Simulation summary

monoclinic hafnium(IV) oxide (space group P21/c), Ni-for-Hf substitution (Ni_{Hf}), charge -1, spin 1/2, about C1 symmetry, nucleus: Hf with 7 O at 2.04 to 2.25 Å, 3.78 Å from the atom with the most spin | DD-PBE0 on HSE06 geometries (remark: hardly checked against measurements for such a metal; the ground state is unsure; the isotropic part lacks core polarization) | isotropic hyperfine coupling constant of ¹⁷⁷Hf: -4.16 MHz | axial hyperfine constant b of hafnium-177 with A∥ = a + 2b: -0.92 MHz